Computed values

compound	space group	system	method	remark	result	observed
perovskite SrTiO3 with 1 Zr for Ti in 4 formula units	-	(111) film clamped to the lattice of SrRuO3, space group P1	HSE06 on r2SCAN+rVV10 geometries	not checked against measurements; for one orientation of the dopants	calculated band gap 3.66 eV	-
Ge-doped monoclinic Hf0.5Zr0.5O2 (P21/c) with 25% of cation sites substituted	-	σ = 0, single SQS configuration, Hf12Zr12Ge8O64	HSE06 hybrid DFT	not checked against measurements; the monoclinic phase is strongly distorted	calculated band gap (counting any defect levels) 5.08 eV	-
4H hexagonal SrHfO3	-	stress-free, space group P31c	HSE06 on r2SCAN+rVV10 geometries	not checked against measurements; the 4H hexagonal cell's phonons weren't tested	calculated band gap 5.58 eV	-
wurtzite Al0.75Sc0.25N doped with Mg on 18.8% of cation sites and charge-compensated by vacancies on 6.25% of the N sites	-	σ = 0, single SQS configuration, Al27Sc12Mg9N45	HSE06 on r2SCAN+rVV10 geometries	this method missed its lab check	calculated band gap (counting any defect levels) 1.98 eV	-
polar orthorhombic ZrO2 (space group 29) with a cation-site Ge fraction of 6.25%	-	film orientation (001), biaxial strain -1%, one Zr30Ge2O64 SQS, switching path: uniform, polar ↔ spacer layer swap	HSE06 on r2SCAN+rVV10 geometries	-	calculated band gap (at the transition state) 5.63 eV	-
polar orthorhombic (Pca21) ZrO2 with In on 12.5% of the cation sites and Ta on 12.5% of the cation sites	-	stress-free, one quasi-random Zr24In4Ta4O64 cell, uniform polarization reversal with the polar and spacer layers swapping roles	HSE06 on r2SCAN+rVV10 geometries	another path to the same state is lower	calculated band gap (at the transition state) 5.58 eV	-
Si+Ti co-substituted ZrO2 with the tetragonal P42/nmc structure (cation-site fractions: 6.25% Si, 6.25% Ti)	-	σ = 0, single SQS configuration, Zr28Si2Ti2O64	HSE06 hybrid DFT	not checked against measurements; the tetragonal cell is distorted, and is tetragonal only on average	calculated band gap (counting any defect levels) 4.79 eV	-
orthorhombic antipolar HfO2 (space group No. 61, Pbca) containing aluminum on 6.25% of its cation sites and charge-balancing oxygen vacancies on 1.56% of its O sites	-	Hf30Al2O63 SQS supercell, one configuration, matched to the polar phase's (001) plane at -2% biaxial strain, own lowest-energy orientation	HSE06 on r2SCAN+rVV10 geometries	not checked against measurements	calculated band gap (counting any defect levels) 5.29 eV	-
polar orthorhombic (Pca21) ZrO2 with Y on 6.25% of the cation sites and compensating vacancies on 1.56% of the O sites	-	(111) film at -2% biaxial strain, one quasi-random Zr30Y2O63 cell, uniform polarization reversal with oxygen crossing the cation planes, through Pbcm	HSE06 on r2SCAN+rVV10 geometries	-	calculated band gap (at the transition state) 4.62 eV	-
chromium-doped ZrO2, monoclinic P21/c polymorph, 12.5% cation-site substitution, 3.12% of O sites vacant as compensation	-	σ = 0, single SQS configuration, Zr28Cr4O62	HSE06 hybrid DFT	not checked against measurements	calculated band gap (counting any defect levels) 3.79 eV	-
wurtzite GaN with Ca on 16.7% of the cation sites and Ti on 16.7% of the cation sites	-	stress-free, one quasi-random Ga32Ca8Ti8N48 cell	DFT-LDA	the same calculation in HSE06 missed its lab check	calculated band gap (counting any defect levels) 1.43 eV	-
t-phase (P42/nmc) HfO2 with Sn dopants on 3.12% of cation sites and non-charge-compensating vacancies on 1.56% of O sites	-	σ = 0, single SQS configuration, Hf31SnO63	HSE06 on r2SCAN+rVV10 geometries	not checked against measurements	calculated band gap (counting any defect levels) 4.43 eV	-
w-AlN:Sc with Sc at 50% of cation sites	-	(0001) film, +1% biaxial strain, Al24Sc24N48 SQS cell, homogeneous polarization switching via the h-BN-like structure	HSE06 on r2SCAN+rVV10 geometries	-	calculated band gap (at the transition state) 2.07 eV	-
HfO2 in the polar orthorhombic Pca2_1 phase	-	(101) thin film under -3% biaxial strain	HSE06 on r2SCAN+rVV10 geometries	not checked against measurements	calculated band gap 6.13 eV	-
Hf0.5Zr0.5O2 in the polar orthorhombic Pca2_1 phase	-	film orientation (001), biaxial strain +2%, one Hf16Zr16O64 SQS, switching path: uniform, polar ↔ spacer layer swap	HSE06 on r2SCAN+rVV10 geometries	-	calculated band gap (at the transition state) 5.83 eV	-
zirconium-alloyed HfO2 in the tetragonal P42/nmc structure with the solute occupying 75% of cation positions and filling one by one the adjacent cation layers stacked along the a axis of the polar cell	-	variable-cell relaxation to zero stress, Zr24Hf8O64 supercell	HSE06 on r2SCAN+rVV10 geometries	-	calculated band gap (counting any defect levels) 5.80 eV	-
anatase-type TiO2	-	pseudomorphic (101) layer, equibiaxial strain -3%, crystal symmetry C2/m	G0W0@PBEsol on r2SCAN+rVV10 geometries	not checked against measurements	calculated band gap 4.01 eV	-
rutile ZnF2	P42/mnm	-	optB88-vdW//rev-vdW-DF2	on a k-mesh that can miss the band edges	calculated band gap 3.62 eV	band gap 7.0 eV
anatase TiO2 with 2 Hf for Ti in 8 formula units	-	one quasi-random cell, stress-free, space group C2/m	DD-PBE0 on r2SCAN+rVV10 geometries	not checked against measurements; functionals give different space groups	calculated band gap 3.69 eV	-
nonpolar orthorhombic Pbcn polymorph of Hf0.5Zr0.5O2 at an Te cation fraction of 6.25%	-	σ = 0, single SQS configuration, Hf15Zr15Te2O64	r2SCAN meta-GGA	not checked against measurements	calculated band gap (counting any defect levels) 3.55 eV	-
wurtzite Al0.67Sc0.33N with Mg on 2.08% of the cation sites and Ti on 2.08% of the cation sites	-	stress-free, one quasi-random Al30Sc16TiMgN48 cell	r2SCAN+rVV10	the same calculation in HSE06 missed its lab check	calculated band gap (counting any defect levels) 3.28 eV	-
parallel bilayer of HfS2 on H-MoTe2 in AbA CaB stacking	-	stacking listed bottom to top, anions in uppercase, layers strained to a common in-plane lattice constant	HSE06 on r2SCAN+rVV10 geometries	not checked against measurements	calculated band gap 0.19 eV	-
w-GaN:Gd with Gd at 8.33% of cation sites	-	(0001) film, in-plane biaxial strain -3%, a single quasi-random Ga44Gd4N48 configuration	r2SCAN+rVV10	the same calculation in HSE06 missed its lab check; 4f levels left out	calculated band gap (counting any defect levels) 2.42 eV	-
perovskite SrTiO3 with 1 Sr replaced by Ba in a supercell of 4 formula units	-	(001) film clamped to the lattice of SrRuO3, space group Pm	DD-PBE0 on r2SCAN+rVV10 geometries	not checked against measurements; for one orientation of the dopants	calculated band gap 3.32 eV	-
polar orthorhombic (Pca21) ZrO2 with Mg on 3.12% of the cation sites and compensating vacancies on 1.56% of the O sites	-	(111) film, in-plane biaxial strain +1%, a single quasi-random Zr31MgO63 configuration	DFT-LDA	not checked against measurements	calculated band gap (counting any defect levels) 3.56 eV	-
calcium-doped HfO2, monoclinic P21/c polymorph, 6.25% cation-site substitution, 3.12% of O sites vacant as compensation	-	Hf30Ca2O62 SQS supercell, one configuration, matched to the polar phase's (001) plane at 0% biaxial strain, own lowest-energy orientation	HSE06 on r2SCAN+rVV10 geometries	not checked against measurements	calculated band gap (counting any defect levels) 5.12 eV	-
ZrO2 in the tetragonal P42/nmc structure with Ba replacing 6.25% of the cations, charge-balanced by vacancies on 3.12% of the O sites	-	Zr30Ba2O62 SQS supercell, one configuration, matched to the polar phase's (111) plane at -2% biaxial strain, own lowest-energy orientation	HSE06 on r2SCAN+rVV10 geometries	not checked against measurements; the tetragonal cell is distorted, and is tetragonal only on average	calculated band gap (counting any defect levels) 5.31 eV	-
a bilayer of α-In2Se3 (fourfold side up) on α-In2Se3 (fourfold side down) in AbBcA BaCcB stacking	-	under a vertical pressure of 4 GPa, sites lettered from the bottom, anions in capitals	HSE06 on r2SCAN+rVV10 geometries	not checked against measurements; a layer's own planes slip at some shifts, so it may keep its form only by symmetry	calculated band gap 1.07 eV	-
polar o-ZrO2 co-doped on the cation sublattice with Sc (6.25%) and Ta (6.25%)	-	stress-free, single Zr28Sc2Ta2O64 special quasirandom structure, collective polarization reversal through the nonpolar tetragonal intermediate	HSE06 on r2SCAN+rVV10 geometries	-	calculated band gap (at the transition state) 5.48 eV	-
monoclinic (P21/c) HfO2 with Si on 6.25% of the cation sites	-	clamped to the polar phase's (001) plane at 0% biaxial strain, in its own lowest orientation, one quasi-random Hf30Si2O64 cell	HSE06 on r2SCAN+rVV10 geometries	not checked against measurements	calculated band gap (counting any defect levels) 5.89 eV	-
monoclinic (P21/c) HfO2 with Y on 6.25% of the cation sites and compensating vacancies on 1.56% of the O sites	-	clamped to the polar phase's (111) plane at +3% biaxial strain, in its own lowest orientation, one quasi-random Hf30Y2O63 cell	HSE06 on r2SCAN+rVV10 geometries	not checked against measurements	calculated band gap (counting any defect levels) 5.21 eV	-
polar orthorhombic ZrO2 (space group 29) with a cation-site Ti fraction of 6.25%	-	(001) film, in-plane biaxial strain +1%, a single quasi-random Zr30Ti2O64 configuration	HSE06 on r2SCAN+rVV10 geometries	not checked against measurements	calculated band gap (counting any defect levels) 4.71 eV	-